Calculated properties

crystal	symmetry	case	method	remark	result
amorphous oxide of Ga and Zn in the atomic ratio 1:2	-	hydroxyl's O at interstitial H (charge -1; with two electrons trapped on metals)	r²SCAN ΔSCF	a learned potential made the glass; without the cell's charged background, about 0.2 eV higher per unit of positive charge; some sites may ionize in a larger cell; some sites aren't minima in HSE06; most sites include a lasting rearrangement of the glass; most sites are probably less stable than at charge +1	mean O 1s core-level binding-energy shift over 32 sites (relative to the O mean in the defect-free film) 1.02 eV; lowest O 1s core-level shift among 32 sites, relative to the mean O 1s binding energy of the defect-free film 0.02 eV; O 1s core-level binding energy shift relative to the O average in the defect-free film (maximum over 32 sites) 2.36 eV; mean shift in O 1s core-electron binding energy (ΔCEBE) across the 3 sites whose first coordination shell is 2 Ga, measured from the O average in the defect-free film 1.28 eV; ΔEB(O 1s) averaged over the 5 sites with a first coordination shell of 1 Ga and 1 Zn, measured from the mean O value in the film without defects 1.22 eV; ΔEB(O 1s) averaged over the 10 sites with a first coordination shell of 1 Ga and 2 Zn, measured from the mean O value in the film without defects 1.22 eV
Rh(111)/Pca2_1-Hf₀.₅Zr₀.₅O₂(111)/Rh(111) junction in short circuit	-	6 cation planes thick, ordered alloy, fcc Rh strained to fit the film, abrupt single-domain model, polarization counted from cubic fluorite, with 1/2 O added and 1/2 H added for each outermost cation at its top interface, at the top electrode	LDA on r²SCAN+rVV10 geometries	the same calculation in r2SCAN+rVV10 missed its lab check; includes any change in the interface's bonding	n-type SBH difference between polarization states (away from minus toward the electrode) -0.23 eV
hafnium(IV) silicate	I4₁/amd	P_Si–V_O center, charge 0, spin 1/2, about Cs symmetry, nucleus: P with 3 O at 1.61 to 1.64 Å, part of the defect, 3.06 Å from the atom with the most spin	DFT-HSE06	this charge is never the stable one	spin density integrated over the atom's Voronoi cell 0.140 electrons; local s-channel spin population (PAW-sphere projection) 0.049 electrons; net p-electron spin within the atom's projector augmented-wave sphere 0.021 electrons; Nd↑ − Nd↓ in the atom's PAW sphere 0.013 electrons
gas-phase dissociative electron attachment e⁻ + MnCp(C2Me2)(CO) → Mn(C2Me2)(CO) + Cp⁻	-	C2Me2: 2-butyne	ωB97M-V//ωB97X-D3(BJ)	not checked against measurements; a ground state's spin is unsure; spin-contaminated	minimum energy thermochemically required for the reaction at 0 K 1.55 eV
first transition state in aqueous cleavage of the Si-Ge bond of SiH(GeH₃)(OH)-GeH₃ (cluster model of SiGe) by HF₂⁻ with NH₄⁺	-	3 further explicit waters, etchant at 1 mol/L, its parts already together, associative path; at this point: Si-F forms	ωB97M-V/SMD//B3LYP-D4	-	Si-Ge WBO (bond to leaving group) 0.95; intrinsic atomic orbital partial charge on the central silicon atom 0.78 e; partial charge on the leaving germanium from intrinsic atomic orbital analysis 0.20 e; forming-bond Si–F Wiberg index 0.14
regular As-As bond near the Al₂O₃/As-terminated GaAs(001) interface	-	depth 1.0 Å in the GaAs, upper As-terminated (001) face against Al₂O₃, interface 1	TASK	one site in one model; the same calculation in HSE06 missed its lab check	trap energy ET − EV for the 0/-1 transition, with respect to the GaAs valence band 1.32 eV
clean GaSb (110) facet	-	reaction In (adatom) + Ga (top layer) → In (top layer) + Ga (adatom) (incorporation of an adatom), lateral cell area of 1.58 nm²	r²SCAN+rVV10	-	mean indium–host bond length with indium in the outermost layer 2.78 Å
monoclinic hafnium(IV) oxide	P2₁/c	Y_Hf–Liᵢ center, charge -1, spin 1/2, about C1 symmetry, nucleus: Hf with 7 O at 2.05 to 2.23 Å, 3.31 Å from the atom with the most spin	r²SCAN on HSE06 geometries	hardly checked against measurements for such a metal; this charge is never the stable one; the orbital term is left out, and may be large; the isotropic part lacks core polarization	¹⁷⁷Hf isotropic hyperfine parameter a_iso 13.2 MHz; axial part (A∥ − A_iso)/2 of the ¹⁷⁷Hf hyperfine tensor -0.84 MHz